Computed values

Compound  Method  Remark  Reactant Zr-C distance to the leaving group [Å]  Total Wiberg-Mayer bond order to the dissociating ligand  Relaxed bond stiffness (inverse compliance) of the bond being cleaved [N/m]  Total Bader charge of the departing ligand in the reactant complex [e]  Electronic bond dissociation energy without fragment relaxation [kJ/mol]
gas-phase reaction ZrEt → Zr + Et  PBE0-D3(BJ)  a ground state's spin is unsure  2.142  1.01  143  -0.51  276
gas-phase reaction Zr(CH2SiMe3)Cl3 → ZrCl3 + CH2SiMe3  PBE0-D3(BJ)  -  2.150  0.95  209  -0.44  365
gas-phase reaction Zr(iPr)Cl3 → ZrCl3 + iPr  PBE0-D3(BJ)  -  2.175  0.89  195  -0.40  303
gas-phase reaction Zr(OMe)4(CO) → Zr(OMe)4 + CO  PBE0-D3(BJ)  -  2.966  0.12  4  0.00  18
gas-phase reaction ZrEt3 → ZrEt2 + Et  PBE0-D3(BJ)  -  2.204  0.88  156  -0.56  328
gas-phase reaction Zr(vinyl)(OMe)3 → Zr(OMe)3 + vinyl  PBE0-D3(BJ)  -  2.239  0.79  184  -0.59  373
gas-phase reaction Zr(tBu)Cl3 → ZrCl3 + tBu  PBE0-D3(BJ)  -  2.179  0.84  193  -0.38  293
gas-phase reaction ZrPh(NMe2)3 → Zr(NMe2)3 + Ph  PBE0-D3(BJ)  -  2.270  0.73  170  -0.63  381
the gas-phase reaction ZrEt4 → ZrEt3 + Et  PBE0-D3(BJ)  -  2.226  0.85  173  -0.54  339
gas-phase reaction Zr(iBu)4 → Zr(iBu)3 + iBu  PBE0-D3(BJ)  -  2.228  0.85  168  -0.55  352
gas-phase reaction Zr(nBu)Cl3 → ZrCl3 + nBu  PBE0-D3(BJ)  -  2.159  0.90  217  -0.40  332